First-principles data

K$_{16}$Si$_8$PoSe$_7$S$_{16}$ (space group Cm) was studied in r2SCAN+rVV10, where its mass density equals 2.59 g/cm³, its energy relative to the most stable decomposition products equals 12 meV/atom and its cohesive energy per atom equals 3.80 eV per atom.

The (110) surface of MgY$_2$Ge$_2$ (space group P4/mbm) was studied in r2SCAN meta-GGA, where its WF equals 3.39 eV.